DFT results

Mn16SiGe (#12)
functional: r²SCAN+rVV10
DOS within ~0.4 eV of E_F: 1.116 states/eV per atom
ΔH_mix relative to Mn8Si (I4/mmm) and Mn8Ge (I4/mmm): 1.166 meV per atom

TaMo3Se7Te (#156), Te-site Br (Br_{Te}), on 1 of 4 sublattice sites
functional: r2SCAN meta-GGA
remark: doubtful: the cells may differ in a second way, such as a distortion that only some of them made, so their differences needn't come from the stated change
DOS within ~0.4 eV of E_F: 0.250 states/eV per atom

B2 PdAl, Pd-site Hf (Hf_{Pd}), 12.5% Hf doping
functional: DFT-LDA
DOS within ~0.4 eV of E_F: 0.323 states/eV per atom

HfAuAl (#194)
functional: BEEF-vdW
DOS within ~0.4 eV of E_F: 0.658 states/eV per atom

CaPtAs (P-6m2)
functional: r²SCAN-L
remark: doubtful
DOS within ~0.4 eV of E_F: 0.427 states/eV per atom

CoPtB2 (#12)
functional: SG4
DOS within ~0.4 eV of E_F: 0.403 states/eV per atom

Ti3NbN4 (#221)
functional: mBEEF
DOS within ~0.4 eV of E_F: 0.441 states/eV per atom

TiTa3Co8 (P-4m2), W substituting for Ta (next to 12 Co and 4 Ta), 1 in 6
functional: r²SCAN+rVV10
DOS within ~0.4 eV of E_F: 1.065 states/eV per atom
spin polarisation near the Fermi level: -5.89 %
total magnetization of the cell: 23.44 μB
maximum atom-resolved spin moment: 1.541 μB